First-principles data

* interstitial Si near the interface of SiO2 on Si(001) (model 3), host: amorphous SiO2, depth from interface 1: 0.2 Å, coordination at charge +2: 2 O + 2 Si, at charge 0: 1 O + 2 Si: TASK (remark: one site in one model; shallow levels aren't counted) equilibrium charge state for any Fermi level position in the Si gap 0.00 e
* P_Si–H complex near the Si(001)/Si4O5N2 interface, 1.0 Å from interface 1 on the Si side: TASK (remark: one site in one model; shallow levels aren't counted) equilibrium charge state for any Fermi level position in the Si gap 0.00 e